Computed values

When Ca4NiSn8 [Pmm2] is calculated with r2SCAN, the d_NN(Ni–Sn) is 2.48 Å, the closest Sn–Sn contact distance is 2.94 Å and the d_NN(Ca–Sn) is 3.25 Å. We ran r2SCAN on In2Pt9Mn [P4/mmm] and found that its d_NN(Mn–Pt) is 2.75 Å, its closest Pt–Pt contact distance is 2.75 Å and its d_NN(Pt–In) is 2.82 Å. When Ir3Rh3Y2B4 [P2/m] is calculated with r2SCAN, the d_NN(Ir–B) is 2.20 Å, the d_NN(Rh–B) is 2.21 Å and the d_NN(Y–B) is 3.11 Å. We ran r2SCAN+rVV10 on InFrP2S7 [C2] and found that its d_NN(P–S) is 2.02 Å, its d_NN(In–S) is 2.60 Å and its d_NN(Fr–S) is 3.58 Å. We ran r2SCAN on IrMoVSi [F-43m] and found that its d_NN(Mo–Si) is 2.60 Å, its d_NN(V–Ir) is 2.60 Å and its d_NN(V–Mo) is 2.60 Å. When Li3La2NpS6 [C2/m] is calculated with r2SCAN, the d_NN(Li–S) is 2.71 Å, the d_NN(Np–S) is 2.81 Å and the d_NN(La–S) is 2.88 Å. When Nb2S3 [C2/m] is calculated with r2SCAN, the d_NN(Nb–S) is 2.45 Å. We ran r2SCAN+rVV10 on NH4F·NH3 [Pca2_1] and found that its d_NN(N–H) is 1.02 Å and its d_NN(H–F) is 1.67 Å.